First-principles data

| Formula | Symmetry | System | Functional | Remark | Result |
|---|---|---|---|---|---|
| BaAg2Pd | Cmcm | +1.6% equibiaxial strain in (100) | PET-MAD-S 1.6 (machine-learned potential) | - | mean atomic volume 25.3 Å³ per atom |
| SrPdNiAl5 | Imm2 | - | PET-OMat-S (machine-learned potential) | without LO-TO splitting | highest optical phonon frequency at Γ 412 cm-1 |
| Zr4MoGe3 | I4/mcm | - | PET-MAD-S 1.6 (machine-learned potential) | - | VRH shear modulus G 62.07 GPa; E_VRH 160.0 GPa; second-order elastic constant C11 238.2 GPa; second-order elastic constant C12 94.71 GPa; second-order elastic constant C13 57.59 GPa; second-order elastic constant C33 243.0 GPa |
| Ba5Sb2OTe | P4/mmm | - | PBEsol | - | second-order elastic constant C13 18.42 GPa; second-order elastic constant C33 64.00 GPa; second-order elastic constant C44 14.36 GPa; polycrystalline Poisson's ratio ν (Hill average) 0.266; longitudinal sound velocity v_l (polycrystalline) 3.411 km/s; transverse sound velocity v_t of the polycrystalline aggregate 1.925 km/s |
| CaVS3 | Cmc21 | - | PBEsol | - | DOS near E_F (about ±0.2 eV) 0.508 states/eV per atom; spin polarisation near the Fermi level 72.29 %; largest single-site spin moment (m_max) 0.565 Bohr magnetons |
| CdSb2 | P-3m1 | - | LDA | - | minimum optical phonon frequency ω_min at the Γ point (imaginary modes negative) 84.08 cm-1 |
| Pb3GeSe4 | C2/m | - | N12 | doubtful: it includes the strain energy of another functional's geometry | energy difference ΔE with respect to the Pm ordered configuration -6.247 meV/atom |
| Mg4Au3Pb | R-3m | - | mBEEF | - | mean atomic volume 18.7 Å³ per atom |
| BaSrCr4O8 | P-31m | - | PBEsol+DMFT | - | largest local d moment surviving at long times in the paramagnet 2.692 Bohr magnetons; instantaneous d-shell moment (maximum over sites) 2.951 Bohr magnetons |
| CrCoGe | P63/mmc | - | PBEsol+DMFT | - | calculated energy band gap 0.00 eV |
| WNb2S4Se2 | P3m1 | +3% equibiaxial strain in (0001) | GFN1-xTB (tight binding) | doubtful: it relaxed to a cell whose proportions differ from the given one's by over 8% | calculated energy band gap 0.00 eV |
| Ni2Fe2Co3 | R3m | - | r²SCAN | - | DOS near E_F (about ±0.2 eV) 0.828 states/eV per atom; spin polarisation near the Fermi level -67.89 %; largest single-site spin moment (m_max) 2.880 Bohr magnetons |
| IrMn3Ag2 | Pm | - | HSE06 | - | magnetic moment per atom 0.72 μ_B/atom |
| LaNi2Ge | Cmcm | - | CHGNet 0.3.0 (machine-learned potential) | - | mean atomic volume 18.0 Å³ per atom |
| MnS2 | P63mc | -2.4% biaxial strain in the (0001) plane | rev-vdW-DF2 | - | strain component in the direction normal to (0001) 3.907 % |
| Mg2GeSn3O6 | Cm | - | r²SCAN | - | formation energy from the elements -1.72 eV/atom |